Within PBEsol at r2SCAN's lattice, the C-La pair (C_{O}–La_{Zr}) in baddeleyite (zirconium(IV) oxide) (charge +3, at a 3-fold site of O, C1 symmetry, local vibrational mode: the 3rd highest of 3) (remark: its lab check passed, but had no case like this; the structure may be metastable in r2SCAN) is found to have a harmonic wavenumber of 833 cm-1.
Within PBEsol, the band of the bend of OH bonded to three La (mixed with the bend of OH bonded to Hf and two La; the 2nd highest in wavenumber of 4 such; 2 modes per cell) at the reacting site before the step O-H* + O-HfCl3* → (O)2HfCl2* + HCl (earlier: HfCl4 binds at O-H and loses Cl as HCl) on hydroxylated hexagonal La2O3(0001) surface with 10.0 OH/nm² (in-plane cell area of 1.2 nm²) (remark: such values missed their lab check in r2SCAN+rVV10; one of several forms of this termination) is found to have a harmonic wavenumber (intensity-weighted mean) of 655 cm-1.
Within r2SCAN+rVV10, the band of the rock of NH2 bonded to Si (3 modes per cell) at the reacting site before the step N-H* + SiPh(OMe)3 → N-SiPh(OMe)2* + MeOH on β-Si3N4(0001) with 6.0 NH2 and 6.0 NH per nm² (1.5 nm² cell) (remark: such values missed their lab check in r2SCAN+rVV10) is found to have a harmonic wavenumber (intensity-weighted mean) of 875 cm-1 and a harmonic wavenumber with D in place of H of 697 cm-1.
Within r2SCAN+rVV10, the band of the wag of CH2 bonded to C and Mo (mixed with the rock of CH3 bonded to C; one mode per cell) at the reacting site after the step O-MoCl4* + BEt3 → O-MoEtCl3* + BEt2Cl (earlier: MoCl5 binds at O-H and loses Cl as HCl) on α-cristobalite SiO2(101) slab bearing 4.9 single silanols (≡Si-OH) per square nanometer of surface (in-plane cell area of 1.6 nm²) (remark: such values missed their lab check in r2SCAN+rVV10; the product may have lower forms) is found to have a harmonic wavenumber of 1150 cm-1 and a harmonic wavenumber with D in place of H of 931 cm-1.
The band of the symmetric Al-C stretch of CH3 bonded to Al (mixed with the rock of CH3 bonded to Al; one mode per cell) at the reacting site after the step O-H* + AlMe3 → O-AlMe2* + CH4 on a-InGaZnO4 with 6.9 surface OH sites per nm² (in-plane cell area of 1.2 nm²) was studied in r2SCAN+rVV10 (remark: such values missed their lab check in r2SCAN+rVV10; one small patch, and a learned potential made the glass; the product may have lower forms), where its harmonic wavenumber equals 593 cm-1.
Within PBEsol, the band of the bend of SiH bonded to three Si (mixed with the wag of NH2 bonded to Si; 2 modes per cell) at the reacting site after the step N-H* + SiMe3(NMe2) → N-SiMe3* + HNMe2 on (NH2 + H)/Si(100)-(2×1) with one pair on every dimer and all pairs oriented alike along the row (in-plane cell area of 1.2 nm²) (remark: the product may have lower forms) is found to have a harmonic wavenumber (intensity-weighted mean) of 580 cm-1.
The band of the antisymmetric Si-C stretch of CH3 bonded to Si (2 modes per cell) at the reacting site after the step C-H* + SiMe3(NMe2) → C-SiMe3* + HNMe2 on diamond(111) with each topmost C atom bonded to one H atom (in-plane cell area of 0.9 nm²) was studied in rev-vdW-DF2 (remark: the product may have lower forms), where its harmonic wavenumber (intensity-weighted mean) equals 641 cm-1.
Within RPBE, interstitial F next to interstitial O in diamond-cubic Ge [Fd-3m] (at the measured lattice, charge +1, Cs symmetry, local vibrational mode: the 2nd highest of 4) is found to have a harmonic wavenumber (64-site cell, one k-point) of 525 cm-1.
Within r²SCAN, the Si-Zr pair (Si_{Hf}–Zr_{Hf}) in monoclinic hafnium(IV) oxide (charge -1, C1 symmetry, local vibrational mode: the highest of 2, mainly a stretch of O-Si) (remark: its lab check passed, but had no case like this) is found to have a harmonic wavenumber of 876 cm-1, a harmonic wavenumber (³⁰Si in place of ²⁸Si at the defect's Si) of 872 cm-1 and a harmonic wavenumber (¹⁸O in place of ¹⁶O at an O 1.67 Å from the defect's Si) of 842 cm-1.
The band of the antisymmetric Ga-N stretch of N bonded to three Ga and Si (mixed with the Ga-N stretch of N bonded to two C and Ga; the lower in wavenumber of 2 such; one mode per cell) at the reacting site after the step SiMe3(NMe2) → SiMe3* + NMe2* on bare GaN(10-10) (in-plane cell area of 1.0 nm²) was studied in rev-vdW-DF2 (remark: the product may have lower forms), where its harmonic wavenumber equals 523 cm-1.
Within HSE06 at r2SCAN's lattice, the C-Ga pair (C_{Al}–Ga_{Al}) in sapphire (aluminum(III) oxide) (charge +3, C1 symmetry, local vibrational mode: the 3rd highest of 3, mostly of atoms other than the defect's C) (remark: its lab check passed, but had no case like this) is found to have a harmonic wavenumber of 1079 cm-1.
The band of the umbrella of CH3 bonded to Si (one mode per cell) at the reacting site after the step SiH3CH3(g) → SiH2CH3* + H* (at the two atoms of one dimer (bare Si and bare Si)) on clean Si0.5Ge0.5(001)-2×1 (2.5 nm² cell) was studied in r2SCAN+rVV10 (remark: the product may have lower forms), where its harmonic wavenumber equals 1264 cm-1 and its harmonic wavenumber with D in place of H equals 991 cm-1.
Within rev-vdW-DF2, the band of the antisymmetric Mo-O stretch of O bonded to three Mo (the higher in wavenumber of 2 such; one mode per cell) at the reacting site after the step OMe* → O* + CH3* (earlier: OMe is adsorbed alone) on pristine Mo(110) (in-plane cell area of 1.1 nm²) (remark: such values missed their lab check in r2SCAN+rVV10; the product may have lower forms) is found to have a harmonic wavenumber of 401 cm-1.
Within r2SCAN+rVV10, the band of the rock of CH3 bonded to C (mixed with the wag of CH2 bonded to C and Zn; the 2nd highest in wavenumber of 4 such; one mode per cell) at the reacting site after the step ZnEt2 → ZnEt* + Et* on pristine Rh(111) (in-plane cell area of 1.0 nm²) (remark: such values missed their lab check in r2SCAN+rVV10; the product may have lower forms) is found to have a harmonic wavenumber of 1134 cm-1 and a harmonic wavenumber with D in place of H of 935 cm-1.
The Nb-O pair (Nb_{Mo}–O_{S}) in molybdenite (moly disulfide) [No. 194] (2H polytype, at the measured lattice, charge -1, Cs symmetry, local vibrational mode: the 3rd highest of 4) was studied in HSE06 (remark: may lie within the host's longitudinal optical band), where its harmonic wavenumber equals 493 cm-1.
The N-Zn pair (N_{O}–Zn_{In}) in c-diindium trioxide (charge -1, C1 symmetry, local vibrational mode: the only one, mainly a stretch of In-N) was studied in HSE06 at r2SCAN's lattice (remark: its lab check passed, but had no case like this), where its harmonic wavenumber equals 680 cm-1.